DFT results

| crystal | symmetry | case | functional | remark | Cl LVM energy (lowest of 3 modes, fixed host) [meV] | second-lowest of the three local vibrational mode energies of Cl (host atoms fixed) [meV] | energy of the highest of the three local vibrational modes of Cl in a frozen host lattice [meV] |
|---|---|---|---|---|---|---|---|
| TiAl | P4/mmm, No. 123 | V_Al–Cl complex, Cl next to 4 Ti and 4 Al | r²SCAN | run without spin, though r2SCAN would give the crystal moments | 27 | 29 | 29 |
| IrO$_2$ | P4$_2$/mnm, No. 136 | Cl$_{i}$ defect, another low site, Cl takes a site of O and pushes that atom out, Cl next to 3 Ir and 5 O, host O displaced off the lattice sites, 0.38 Å from the nearest ideal O site | r²SCAN | - | 26 | 54 | 64 |